Computed values

Formula & Symmetry & Case & Theory & Remark & Result \\
\hline
w-aluminum nitride & - & Tc$_{Al}$, net spin moment: 2 μB for charge +2, 1 μB for charge +1 & hybrid DFT (HSE06) & - & generalized coordinate change ΔQ, charge states +2/+1 1.57 amu^½ Å; ΔR$_{max}$ between charge states +2 and +1 0.13 Å \\
β-silicon nitride & - & (C$_{Si}$–Hf$_{Si}$) defect complex, net spin moment: 1 μB for charge -1, 0 μB for charge -2 & DD-r2SCAN & it has rearranged away from the named sites & generalized coordinate change ΔQ, charge states -1/-2 6.11 amu^½ Å; ΔR$_{max}$ between charge states -1 and -2 1.16 Å \\
diamond cubic Si & Fd-3m & C on Si's site next to interstitial F, net spin 0 μB at charge +1 and 1 μB at charge 0 & hybrid DFT (HSE06) & one charge is never the lowest (negative U) & generalized coordinate change ΔQ, charge states +1/0 1.36 amu^½ Å; ΔR$_{max}$ between charge states +1 and 0 0.18 Å \\
ZB gallium(III) arsenide & - & Rh$_{Ga}$, net spin moment: 0 μB for charge +2, 1 μB for charge +1 & DD-r2SCAN & - & generalized coordinate change ΔQ, charge states +2/+1 2.45 amu^½ Å; ΔR$_{max}$ between charge states +2 and +1 0.11 Å \\
A-type lanthanum(III) oxide & - & C$_{La}$, net spin moment: 1 μB for charge +2, 0 μB for charge +1 & DFT (r2SCAN) & the same atoms are lower as another defect & generalized coordinate change ΔQ, charge states +2/+1 3.54 amu^½ Å; ΔR$_{max}$ between charge states +2 and +1 0.25 Å \\
N replacing O near the interface of an amorphous HfO$_2$ layer on amorphous InGa$_3$Zn$_2$O$_8$ & - & layer: amorphous InGa$_3$Zn$_2$O$_8$, distance from interface 1: 6.4 Å, bonded atoms: 2 Ga + 1 In & hybrid DFT (HSE06) & one site in one model; this method missed its lab check; includes rebonding & offset ΔQ of the potential energy minima in the configuration coordinate diagram, +1/0 9.7 amu^½ Å \\
4H-silicon carbide & - & (P$_{C}$–V$_{C}$) defect complex, hexagonal and quasi-cubic C sites, net spin 1 μB at charge +2 and 0 μB at charge +1, metastable configuration at charge +2 & HISS & - & generalized coordinate change ΔQ, charge states +2/+1 1.79 amu^½ Å; ΔR$_{max}$ between charge states +2 and +1 0.19 Å \\
interstitial O near the interface of SiO2 on the polar faces of Al0.25Ga0.75N & - & 0.5 Å into the amorphous SiO2 from interface 2, the N face, (000-1), of Al0.25Ga0.75N against SiO2, bonded to 1 Ga + 1 Si at charge +2, bonded to 1 Ga + 1 Si at charge -2 & hybrid DFT (HSE06) & one site in one model; includes a wider rearrangement of the stack; the defect moves or rebonds away from this site; an unsure charge correction; its depth differs with its charge; this method missed its lab check; includes rebonding & offset ΔQ of the potential energy minima in the configuration coordinate diagram, 0/-2 13.4 amu^½ Å \\
ordered Hf$_{0.5}$Zr$_{0.5}$O$_2$ & Pc & (V$_{O}$–H$_{i}$) defect complex, 2Hf+2Zr-coordinated O site (mean 2.19 Å), net spin polarization 1 μB in the 0 charge state and 0 μB in the -1 charge state, 0 state taken in its metastable configuration & HISS & one charge is never the lowest (negative U) & generalized coordinate change ΔQ, charge states 0/-1 2.59 amu^½ Å; ΔR$_{max}$ between charge states 0 and -1 0.73 Å \\
diamond (carbon) & - & C$_{i}$, net spin moment: 0 μB for charge 0, 1 μB for charge -1 & hybrid DFT (HSE06) & the spin is unsure; may be a broken-symmetry spin state & generalized coordinate change ΔQ, charge states 0/-1 0.45 amu^½ Å; ΔR$_{max}$ between charge states 0 and -1 0.04 Å \\
α-quartz silicon dioxide & - & B$_{i}$, net magnetization 1 μB (q = 0), 0 μB (q = -1), metastable geometry for q = 0 & HISS & one charge is never the lowest (negative U) & generalized coordinate change ΔQ, charge states 0/-1 7.27 amu^½ Å; ΔR$_{max}$ between charge states 0 and -1 1.33 Å \\
cubic Y2O3 & Ia-3 & Fe on Y's site, on the Y site with 6 O neighbours at a mean 2.28 Å, net spin 5 μB at charge 0 and 4 μB at charge -1 & HISS & - & generalized coordinate change ΔQ, charge states 0/-1 1.91 amu^½ Å; ΔR$_{max}$ between charge states 0 and -1 0.18 Å \\
zinc-blende Si$_{0.5}$Ge$_{0.5}$ & F$\bar{4}$3m & (P$_{Ge}$–V$_{Ge}$) defect complex, ordered-alloy cell, N↑ − N↓ equivalent to 1 μB with defect charge 0 and 0 μB with defect charge -1 & DFT (r2SCAN) & the same atoms are lower as another defect; it has rearranged away from the named sites & generalized coordinate change ΔQ, charge states 0/-1 6.21 amu^½ Å; ΔR$_{max}$ between charge states 0 and -1 0.65 Å \\
N replacing O near the interface of an amorphous Al$_2$O$_3$ layer on amorphous InGaZn$_4$O$_7$ & - & layer: amorphous Al$_2$O$_3$, distance from interface 1: 0.8 Å, bonded atoms: 2 Al + 1 Zn & hybrid DFT (HSE06) & one site in one model; the glass itself may hold the carrier; this method missed its lab check; includes rebonding & offset ΔQ of the potential energy minima in the configuration coordinate diagram, +1/0 5.0 amu^½ Å \\
O vacancy near the interface of orthorhombic HfO$_2$(100) on amorphous SiO$_2$ & - & o-HfO$_2$, d = 0.4 Å from interface 2, 2 Hf neighbours & hybrid DFT (HSE06) & one site in one model; this method missed its lab check; includes rebonding & offset ΔQ of the potential energy minima in the configuration coordinate diagram, +2/0 17.3 amu^½ Å \\
rock-salt magnesia & - & V$_{O}$, net spin moment: 0 μB for charge +2, 1 μB for charge +1 & HISS & - & generalized coordinate change ΔQ, charge states +2/+1 1.45 amu^½ Å; ΔR$_{max}$ between charge states +2 and +1 0.10 Å \\
wurtzite beryllia & - & B$_{Be}$, net magnetization 0 μB (q = -3), 1 μB (q = -4), metastable geometry for q = -4 & hybrid DFT (HSE06) & the same atoms are lower as another defect; an unsure charge correction & generalized coordinate change ΔQ, charge states -3/-4 2.83 amu^½ Å; ΔR$_{max}$ between charge states -3 and -4 0.66 Å \\
m-zirconium oxide & - & C$_{i}$, net magnetization 1 μB (q = -1), 0 μB (q = -2), metastable geometry for q = -1 & DFT (r2SCAN) & one charge is never the lowest (negative U) & generalized coordinate change ΔQ, charge states -1/-2 2.17 amu^½ Å; ΔR$_{max}$ between charge states -1 and -2 0.25 Å \\
diamond-cubic germanium & Fd$\bar{3}$m & (Al$_{Ge}$–In$_{Ge}$) defect complex, net spin moment: 0 μB for charge 0, 1 μB for charge -1 & hybrid DFT (HSE06) & the pair isn't bound at some charges & generalized coordinate change ΔQ, charge states 0/-1 1.93 amu^½ Å; ΔR$_{max}$ between charge states 0 and -1 0.12 Å \\
monoclinic hafnium dioxide & - & (S$_{O}$–H$_{i}$) defect complex, O site with Hf coordination number 3 and average bond distance 2.08 Å, supercell moment 1 μB for charge 0, 0 μB for charge -1 & hybrid DFT (HSE06) & one charge is never the lowest (negative U) & generalized coordinate change ΔQ, charge states 0/-1 4.18 amu^½ Å; ΔR$_{max}$ between charge states 0 and -1 0.58 Å \\
tetragonal strontium titanium oxide & - & Au$_{Ti}$, net spin moment: 0 μB for charge -1, 1 μB for charge -2 & hybrid DFT (HSE06) & one charge is never the lowest (negative U); depends on the cell's size; may include a distortion of the host itself & generalized coordinate change ΔQ, charge states -1/-2 1.93 amu^½ Å; ΔR$_{max}$ between charge states -1 and -2 0.16 Å \\
rutile GeO2 & P42/mnm & Au on Ge's site, net spin 0 μB at charge +1 and 1 μB at charge 0, in a metastable form at charge 0 & DFT (r2SCAN) & - & generalized coordinate change ΔQ, charge states +1/0 1.34 amu^½ Å; ΔR$_{max}$ between charge states +1 and 0 0.14 Å \\
oxygen interstitial close to the amorphous HfO$_2$/amorphous Al$_2$O$_3$ interface & - & 5.5 Å from interface 1 in a-Al$_2$O$_3$, coordinated by 1 Al and 1 O in the +1 charge state and by 3 Al in the -2 charge state & hybrid DFT (HSE06) & one site in one model; a metastable level; this method missed its lab check; includes rebonding & offset ΔQ of the potential energy minima in the configuration coordinate diagram, 0/-1 13.9 amu^½ Å \\
an O vacancy near the interface of nitrided SiO2 on Si(001) & - & 4.0 Å into the amorphous SiO2 from interface 1, at a site bonded to 2 Si & hybrid DFT (HSE06) & one site in one model; one charge is only metastable; this method missed its lab check; includes rebonding & offset ΔQ of the potential energy minima in the configuration coordinate diagram, +2/0 15.0 amu^½ Å \\